compound	space group	method	remark	lowest optical phonon frequency at Γ (imaginary shown as negative) [1/cm]
MgMo2Se4	Fd-3m, cubic	DFT-r2SCAN	not the ground state	76.22